Simulation summary

formula	space group	case	theory	remark	result
wurtzite aluminium nitride	P6₃mc, #186	P incorporated on the Al sublattice, most favourable atomic arrangement for each defect charge	HSE06 hybrid DFT	not checked against measurements	V_rel (q = +2, EF = VBM) -4.3 Å³; relaxation volume (charge state +2, electron reservoir at the CBM) 9.7 Å³; biaxial strain coefficient of the formation energy ((001) plane, tensile strain positive) in charge state +2, Fermi energy at the valence-band maximum 294 meV/%; dE^f/dε under [100] uniaxial tension, charge state +2, EF = EV 104 meV/%
CuAu-I ordered InGaAs₂	P4̄m2, #115	interstitial Cl, ordered alloy, at the energy minimum of the migration path	r2SCAN meta-GGA	a rival form or path lies close; not checked against measurements	V_rel (q = +1, EF = VBM) 26.9 Å³; relaxation volume (charge state +1, electron reservoir at the CBM) 42.2 Å³
SiC	P63mc	Zr on Si's site at the double Shockley stacking fault (6,2) on (0001), 4H polytype, Zhdanov numbers counted towards the Si face, charge 0	r2SCAN (VASP)	-	relaxation volume Ω_rel in the bulk-like region distant from the fault 10.8 Å³
osbornite (titanium(III) nitride)	-	Cl incorporated on the N sublattice	DFT (PBEsol)	not checked against measurements	trace of the relaxation volume tensor 11.2 Å³; rate of change of formation energy with (001) in-plane biaxial tensile strain -336 meV/%; formation energy change per unit tensile strain under [100] uniaxial stress -140 meV/%
beta-trisilicon tetranitride	-	interstitial Ta, most favourable atomic arrangement for each defect charge	r2SCAN meta-GGA	not checked against measurements	defect relaxation volume for q = 0 4.3 Å³
c-elemental silicon	-	complex formed by a substitutional N atom and interstitial N, most favourable atomic arrangement for each defect charge	r2SCAN meta-GGA	-	defect relaxation volume for q = 0 -19.8 Å³; lowest (most negative or least positive) strain derivative of the formation energy among defect orientations, (001) biaxial tension, q = 0 -1 meV/%; maximum dE_f/dε over defect orientations for biaxial tensile strain in the (001) plane, charge state 0 228 meV/%; strain derivative of the defect formation energy for uniaxial stress along [110] (tensile strain positive), charge state 0, minimum over defect orientations -28 meV/%; dE_f/dε for uniaxial stress ∥ [110] (ε > 0 in tension, q = 0, max. over orientations) 133 meV/%
Ag	Fm-3m	Fe on Ag's site	RPBE	a doubtful electronic state; the same calculation in PBEsol missed its lab check	trace of the relaxation volume tensor -4.7 Å³; rate of change of formation energy with (111) in-plane biaxial tensile strain 25 meV/%; formation energy change per unit tensile strain under [100] uniaxial stress 4 meV/%
L12 scandium trialuminide	-	Ru incorporated on the Al sublattice	DFT (PBEsol)	not checked against measurements	trace of the relaxation volume tensor -2.9 Å³; lower bound over defect orientations of the formation energy change per unit tensile biaxial strain in the (001) plane 17 meV/%; maximum dE_f/dε over defect orientations for biaxial tensile strain in the (001) plane 30 meV/%; lowest slope of formation energy vs. tensile strain among defect orientations, uniaxial stress along [100] 7 meV/%; strain derivative of the defect formation energy for uniaxial stress along [100] (tensile strain positive), maximum over defect orientations 17 meV/%
Rh	Fm-3m	Hf on Rh's site	DFT (PBEsol)	this method missed its lab check	trace of the relaxation volume tensor 5.5 Å³; rate of change of formation energy with (111) in-plane biaxial tensile strain -149 meV/%; formation energy change per unit tensile strain under [100] uniaxial stress -40 meV/%
zinc-blende SiGe	-	Co incorporated on the Si sublattice, ordered alloy, ground-state structure in each charge state	HSE06 hybrid DFT	not checked against measurements	V_rel (q = -1, EF = VBM) 0.9 Å³; relaxation volume (charge state -1, electron reservoir at the CBM) 3.8 Å³; min. slope of formation energy vs. (001) biaxial tensile strain across orientational variants of the defect, q = -1, EF = VBM -14 meV/%; maximum dE_f/dε over defect orientations for biaxial tensile strain in the (001) plane, q = -1, EF at the VBM 8 meV/%; strain sensitivity of the defect formation energy under [110] uniaxial tensile stress, signed minimum over orientations (q = -1, Fermi level at VBM) -29 meV/%; upper limit over orientations of the formation energy vs. tensile strain slope, uniaxial stress along [110], charge -1, Fermi energy at the valence band edge 36 meV/%
rutile germanium(IV) oxide	P4₂/mnm, #136	Cu incorporated on the Ge sublattice, most favourable atomic arrangement for each defect charge	DD-r2SCAN	not checked against measurements	V_rel (q = -1, EF = VBM) 2.1 Å³; relaxation volume (charge state -1, electron reservoir at the CBM) -6.3 Å³
monoclinic ZrO2	P21/c	Ba on Zr's site, in its lowest form at each charge	DD-r2SCAN	not checked against measurements	V_rel (q = -2, EF = VBM) 18.6 Å³; relaxation volume (charge state -2, electron reservoir at the CBM) 18.0 Å³; biaxial strain coefficient of the formation energy ((001) plane, tensile strain positive) in charge state -2, Fermi energy at the valence-band maximum -434 meV/%; dE^f/dε under [100] uniaxial tension, charge state -2, EF = EV -173 meV/%
α-quartz silicon(IV) oxide	P3₂21, #154	complex formed by N incorporated on the O sublattice and a missing O atom, in the energetically most favorable arrangement on its migration route	HSE06 hybrid DFT	a rival form or path lies close; not checked against measurements	V_rel (q = -1, EF = VBM) -2.5 Å³; relaxation volume (charge state -1, electron reservoir at the CBM) -19.3 Å³
nickel monoaluminide	Pm3̄m, #221	Al vacancy at the (112) antiphase boundary, displacement vector 1/2[111̄]	r2SCAN meta-GGA	-	relaxation volume Ω_rel in the bulk-like region distant from the fault -5.3 Å³
ZrAl	Cmcm, #63	C substituting for Al in an off-center position	r2SCAN meta-GGA	-	relaxation volume V_rel calculated with a supercell of 192 lattice sites -7.0 Å³; separation between the defect atom and its nearest Zr neighbour 2.28 Å; off-centre displacement of the C defect atom from its site 0.77 Å
rutile tin(IV) oxide	-	Al incorporated on the Sn sublattice, most favourable atomic arrangement for each defect charge	DD-r2SCAN	not checked against measurements	V_rel (q = +1, EF = VBM) -4.8 Å³; relaxation volume (charge state +1, electron reservoir at the CBM) 3.8 Å³
iridium monosilicide	Pnma, #62	V_Ir–C complex, C coordinated by 3 Si and 1 Ir	r2SCAN meta-GGA	rough, from a coarse k-mesh	trace of the relaxation volume tensor 1.0 Å³
wurtzite ZnO	P63mc	vacancy of Zn, in its lowest form at each charge	HSE06 hybrid DFT	not checked against measurements	V_rel (q = -1, EF = VBM) 2.9 Å³; relaxation volume (charge state -1, electron reservoir at the CBM) 0.3 Å³; biaxial strain coefficient of the formation energy ((001) plane, tensile strain positive) in charge state -1, Fermi energy at the valence-band maximum -21 meV/%; strain sensitivity of the defect formation energy under [100] uniaxial tensile stress, signed minimum over orientations (q = -1, Fermi level at VBM) -10 meV/%; upper limit over orientations of the formation energy vs. tensile strain slope, uniaxial stress along [100], charge -1, Fermi energy at the valence band edge -4 meV/%
monoclinic HfO2	P21/c	Ti on Hf's site next to interstitial F, in its lowest form at each charge	DD-r2SCAN	not checked against measurements	V_rel (q = -1, EF = VBM) -1.7 Å³; relaxation volume (charge state -1, electron reservoir at the CBM) -2.9 Å³; biaxial strain coefficient of the formation energy ((001) plane, tensile strain positive) in charge state -1, Fermi energy at the valence-band maximum 108 meV/%; dE^f/dε under [100] uniaxial tension, charge state -1, EF = EV 31 meV/%
cobalt disilicide	Fm3̄m, #225	Ag incorporated on the Si sublattice	r2SCAN meta-GGA	-	relaxation volume V_rel calculated with a supercell of 192 lattice sites 8.0 Å³; separation between the defect atom and its nearest Co neighbour 2.41 Å; Bader charge of the Ag defect atom -0.12 e
titanium monosilicide	Pnma, #62	H diffusing interstitially, H surrounded by 1 Si and 2 Ti at the rate-determining saddle point for three-dimensional diffusion	r2SCAN meta-GGA	rough, from a coarse k-mesh	trace of the relaxation volume tensor 2.8 Å³
bcc elemental tantalum	-	substitutional Re atom	r2SCAN meta-GGA	the same calculation in PBEsol missed its lab check	trace of the relaxation volume tensor -4.2 Å³; rate of change of formation energy with (110) in-plane biaxial tensile strain 51 meV/%; formation energy change per unit tensile strain under [100] uniaxial stress 13 meV/%
diamond-cubic germanium	-	complex formed by a substitutional As atom and a substitutional P atom, most favourable atomic arrangement for each defect charge	HSE06 hybrid DFT	the pair may not be bound	V_rel (q = +1, EF = VBM) 1.4 Å³; relaxation volume (charge state +1, electron reservoir at the CBM) 9.6 Å³; biaxial strain coefficient of the formation energy ((001) plane, tensile strain positive) in charge state +1, Fermi energy at the valence-band maximum -9 meV/%; strain sensitivity of the defect formation energy under [110] uniaxial tensile stress, signed minimum over orientations (q = +1, Fermi level at VBM) -36 meV/%; upper limit over orientations of the formation energy vs. tensile strain slope, uniaxial stress along [110], charge +1, Fermi energy at the valence band edge 28 meV/%
theta-tantalum(III) nitride	P6̄m2, #187	Li incorporated on the Ta sublattice	DFT (PBEsol)	not checked against measurements	trace of the relaxation volume tensor -2.4 Å³; on-site magnetic moment of the solute 0.0 μB; ΔM_tot (defective minus pristine cell) 0.0 μB; rate of change of formation energy with (001) in-plane biaxial tensile strain -29 meV/%; formation energy change per unit tensile strain under [100] uniaxial stress -10 meV/%